First-principles data

## Na2MoO4 [Fd-3m], -1.5% biaxial strain in the (111) plane
PBE results
minimum optical phonon frequency ω_min at the Γ point (imaginary modes negative): 110.8 cm^-1
average electronic part of the relative permittivity: 2.883
n∞ (orientational average): 1.698
Δn (ne − no): 0.000
experiment: unstrained Na2MoO4 (Fd-3m): refractive index = 1.714